Simulation summary

wurtzite ZnO (space group P63mc), Sb on Zn's site, charge +2, spin 1/2, about C3v symmetry, nucleus: Zn with 4 O at 1.96 to 2.05 Å, 5.16 Å from the atom with the most spin; DD-PBE0 on HSE06 geometries (remark: this charge is never the stable one; the isotropic part lacks core polarization); a_iso(⁶⁷Zn) 2.27 MHz; ⁶⁷Zn dipolar hyperfine coupling T (A∥ = a_iso + 2T) 0.23 MHz
Si0.5Ge0.5(100)-(2×1) with one Cl on each dimer atom, after exchanging 3.3 Cl per nm² for F, 1.23 nm² cell; r2SCAN+rVV10 (remark: from a provisional projection; one random arrangement of the alloy); pre-modification mean ICOHP of intact back-bonds to Ge and Si at surface Si sites that receive 1 added F -5.25 eV; post-modification mean ICOHP of intact back-bonds to Ge and Si at surface Si sites with 1 added F -5.41 eV